Task: estimate the DFT (PBEsol) result for a (001) film of Mn4Al3 (thickness ≈ 10 Å, indexed as {100} in the underlying cubic cell, Cd substituted for the outermost Al).
Answer: work function 4.0 eV

Task: estimate the hybrid DFT (HSE06) result for a magnesium-for-palladium substitution (Mg(Pd)) in MoSi2-type Ti2Pd (space group I4/mmm) (1/9 substitution).
Answer: density of states within about 0.4 eV of the Fermi level 0.511 states/eV per atom

Q: What does DFT (r2SCAN) give for a neutral missing oxygen atom (v(O)) (site 4 of 4) in orthorhombic Sr3NbTi2O9 (space group Cmmm) (30-atom host supercell, chemical potentials taken from the elemental phases)?
A: The formation energy is 6.6 eV.

Q: What does AM05 give for a bromine-for-chlorine substitution (Br(Cl)) (1-fold site) in tetragonal K2NbCl6 (space group P4/mnc) (1/24 substitution) (remark: doubtful: it includes the strain energy of another functional's geometry)?
A: The substitution energy is 0.4 eV.

Task: estimate the DFT (r2SCAN) result for a hafnium-for-zirconium substitution (Hf(Zr)) (17-fold site) in hexagonal Zr5Ga3O (space group P6_3/mcm) (1/20 substitution).
Answer: density of states within about 0.4 eV of the Fermi level 0.545 states/eV per atom

Q: What does DFT (r2SCAN) give for BaMgAuAg (space group R3m)?
A: The density of states within about 0.4 eV of the Fermi level is 0.472 states/eV per atom.

Task: estimate the DFT (r2SCAN) result for the (1 0 1) face of tetragonal ordered Hf2Sn0.5Ge0.5 (space group P4/mcc) (8.4 Å thick film).
Answer: mean distance to the nearest neighbour 2.792 Å, distance between the film's outermost nuclei 7.262 Å and shortest distance between two atoms 2.630 Å

Task: estimate the optB88-vdW result for the (11-20) face of rhombohedral Zr3NbN4 (space group R-3m) (6.4 Å thick film).
Answer: density of states within about 0.2 eV of the Fermi level 0.527 states/eV per atom